4H-SiC (P63mc): theory against experiment

Density. Calculations give 3.24 g/cm³ with HSE06, 3.259 g/cm³ with LDA, 3.216 g/cm³ with GGA-PBEsol, 3.23 g/cm³ with r²SCAN+rVV10, 3.24 g/cm³ with r²SCANh, 3.182 g/cm³ with rev-vdW-DF2, 3.172 g/cm³ with GGA-PBE, 3.27 g/cm³ with HSEsol and 3.222 g/cm³ with r²SCAN. Measurements give 3.22 g/cm³ (4H, 298 K, from lattice parameters) and 3.2 g/cm³ (4-layer polytype, ceramic, sintered, mixed 4H/6H, powder with 1.69 wt% O).

Electron mobility at 300 K. Calculations give 1241 cm²/(V s) with PBEsol on HSE06 bands with spin–orbit coupling. Measurements give 400 cm²/(V s) (4H, 1e+18 carriers per cm³, approximate value).

C12. Calculations give 114.2 GPa with GGA-PBEsol, 114.6 GPa with LDA, 114.9 GPa with HSE06, 124.5 GPa with GFN1-xTB (tight binding), 102.8 GPa with PET-OMat-S (machine-learned potential), 107.7 GPa with PET-MAD-S 1.6 (machine-learned potential), 108.6 GPa with r²SCAN and 111.9 GPa with PET-OMAD-S (machine-learned potential). In the lab it is 95 GPa (hexagonal (4H, 6H), single crystal, one value given for both 4H and 6H).

Electron mass. Calculations give 0.346 m_e with PBEsol+D3, 0.349 m_e with GGA-PBEsol, 0.36 m_e with LDA (VWN), 0.353 m_e with revPBE, 0.343 m_e with HSE06, 0.357 m_e with LDA, 0.355 m_e with GGA-PBE, 0.328 m_e with TASK, 0.358 m_e with PBE+D3(BJ), 0.353 m_e with TPSS, 0.538 m_e with GFN1-xTB (tight binding), 0.352 m_e with WC, 0.346 m_e with r²SCAN and 0.36 m_e with HSE06 with spin-orbit coupling where it matters, over all directions. In the lab it is 0.4 m_e (4H, per valley with 3 valleys, used for Richardson constant on (0001)).

Band gap. Calculations give 3.08 eV with GW (G₀W₀@PBEsol), 2.23 eV with GGA-PBE, 2.11 eV with GGA-PBEsol, 2.61 eV with r²SCAN, 2.16 eV with vdW-DF-C09, 2.24 eV with RPBE, 3.47 eV with GW (G₀W₀@r²SCAN), 3.98 eV with M05, 3.43 eV with GW (G₀W₀@HSE06), 2.66 eV with MS1, 3.68 eV with HISS, 3.17 eV with HSE06, 2.54 eV with BLYP and 2.42 eV with BEEF-vdW. Measurements give 3.3 eV (4H).

Young's modulus. Calculations give 469 GPa with r²SCAN+rVV10, 451.8 GPa with LDA, 306.9 GPa with SevenNet-0 (machine-learned potential), 468 GPa with r²SCAN, 415.5 GPa with PET-OMAD-S (machine-learned potential), 331.8 GPa with GFN1-xTB (tight binding), 432.3 GPa with GGA-PBE, 430 GPa with PET-OMat-S (machine-learned potential), 403.8 GPa with PET-MAD-S 1.6 (machine-learned potential), 471.1 GPa with HSE06, 372.9 GPa with EDIP (force field) and 436.1 GPa with GGA-PBEsol. Measurements give 480 GPa (4H, single crystal, 298 K, p-type layer, doubly-clamped beams, resonant beam frequency) and 453 GPa (4-layer polytype, ceramic, mixed 4H/6H, powder with 1.69 wt% O, 3.20 g/cm3).